Simulation summary

## rhombohedral Nb4CH3S8 (#160)
vdW-DF3-opt2 results
magnetic moment per atom: 0.0 μB/atom

## cubic PtSi2 (#225)
r2SCAN results
magnetic moment per atom: 0.0 μB/atom

## orthorhombic BiHf2LuPt3Sn2 (#20)
r2SCAN results
magnetic moment per atom: 0.0 μB/atom

## orthorhombic Fe3GaPt2 (#71)
r2SCAN results
magnetic moment per atom: 1.5 μB/atom

## hexagonal CoRh2 (#189)
r2SCAN results
magnetic moment per atom: 1.2 μB/atom

## monoclinic CrGaO4 (#12)
r2SCAN results
magnetic moment per atom: 0.0 μB/atom

## monoclinic Ca2NiO9V2 (#11)
r2SCAN+U results
magnetic moment per atom: 0.0 μB/atom

## tetragonal GeNa2O4Zn (#82)
r2SCAN results
magnetic moment per atom: 0.0 μB/atom

## rhombohedral CeK2Li6O6 (#148)
r2SCAN results
magnetic moment per atom: 0.0 μB/atom

## monoclinic Te8V9 (#6)
r2SCAN results
remark: the magnetic order is undecided
magnetic moment per atom: 0.0 μB/atom

## orthorhombic Ge2SrTeY2 (#59)
r2SCAN results
magnetic moment per atom: 0.0 μB/atom

## Na2Sb2HTe2O12F (Imm2)
HSEsol results
magnetic moment per atom: 0.0 μB/atom